1. NbBSe (R-3m), +1.5% uniaxial strain along [1-100], other dimensions held: r2SCAN+D3(BJ) (remark: without LO-TO splitting) top zone-centre optical mode 664 cm⁻¹
2. SnSi3Ge4 (P3m1), at 0.5 GPa: DFT (PBEsol) (remark: without LO-TO splitting) top zone-centre optical mode 451 cm⁻¹